First-principles data

Crystal	Case	Method	Remark	Specific resistance added to the clean boundary's [fΩ m²]	Specific resistance [fΩ m²]	Mean electron reflection probability [%]	Landauer conductance per area [×10¹⁵ S/m²]
Ni solute at the Cu Σ5(210)[001] STGB (fcc)	substituting for Cu, 3.5 solute atoms per nm²	PBEsol + Landauer transport	the same calculation in r2SCAN missed its lab check on pure metals' clean boundaries; the solute hardly binds there; the solute's site lies off the boundary plane	0.049	0.189	18.0	0.9509